Simulation summary

We ran r²SCAN on Ga migration by the interstitial mechanism in TaB2 [P6/mmm] and found that its μ(Ga) at the transition state is 0 Bohr magnetons, its V_rel (saddle point) is 25.5 Å³, its d_min(Ga-B) at the TS is 2.03 Å and its d_min(Ga-Ta) at the TS is 2.50 Å.